Calculated properties

With HSE06 on r2SCAN geometries, we obtain for an O atom (bonded to 1 In, 1 Ga and 2 Zn; 3.41 Å from the defect) at an O vacancy holding one H (charge +1; as H on metal; the missing O was bonded to 1 In, 1 Ga and 2 Zn; nearest metals Zn at 2.1 Å, Ga at 2.1 Å, In at 2.1 Å, Zn at 2.3 Å and Zn at 3.3 Å) in amorphous-phase InGaZnO4 (remark: such values missed their lab check; a learned potential made the glass) a quadrupole coupling C_Q of ¹⁷O of -3.07 MHz.